| Compound | Space group | System | Method | Remark | Result |
|---|---|---|---|---|---|
| rhombohedral BaTiO3 | #160 | Cr interstitial defect (Cr_i) | DFT-HSE06 | - | charge-state transition level (6+/5+) referenced to the VBM 0.12 eV; charge-state transition level (6+/5+) under the CBM 4.08 eV; charge-state transition level (5+/3+) referenced to the VBM 0.69 eV; charge-state transition level (5+/3+) under the CBM 3.51 eV; charge-state transition level (3+/2+) referenced to the VBM 1.68 eV; charge-state transition level (3+/2+) under the CBM 2.52 eV |
| KGaCr2O8(100) | #12 | O termination above O and Cr, from the bulk band edges | DFT-r2SCAN | - | ionization potential 8.78 eV |
| SrV3O7(100) | #62 | Sr termination above 2 O, O and 2 V | r2SCAN+U | - | offset of occupied surface levels above the VB edge 0.20 eV; depth of empty surface states below the conduction band minimum 0.68 eV; isotropic part of the surface stress tensor (positive for tension) -0.1 N/m |
| 9R-BaSiO3 | - | missing O atom (V_O), 18h site at (0.14, 0.86, 0.56) | r2SCAN with HSE06 band edges | further charges may be stable | free-to-bound emission linewidth at 300 K (hole capture in charge state +1) 0.85 eV |
| monoclinic HfO2 | P21/c | W on Hf's site next to interstitial O | DFT-r2SCAN | the host may rearrange around W_Hf–O_i(-3) | Eb (energy cost of separating the pair) for W_Hf^{-} + O_i^{2-} ⇌ (W_Hf–O_i)^{3-} 0.08 eV |
| 6H-SiC | #186 | P substitutional on Si (P_Si), 2b position, (x, y, z) = (1/3, 2/3, 0.83), growth chemical potentials giving the defect its lowest E_form | r2SCAN with HSE06 band edges | further charges may be stable | formation energy ΔEf with the Fermi level at the center of the bandgap 0.04 eV |
| MgS | #160 | Nd substitutional on Mg (Nd_Mg), Wyckoff site 3a, x = 0, y = 0, z = 0.22 | r2SCAN with HSE06 band edges | further charges may be stable | number of unpaired electrons outside 4f shells in charge state +1 0.00; number of unpaired electrons outside 4f shells in charge state 0 1 |
| In0.896Ga0.104Se | R3m | random alloy | DFT-HSE06 | - | calculated Eg^SOC 1.17 eV; calculated Eg bowing factor 0.29 eV |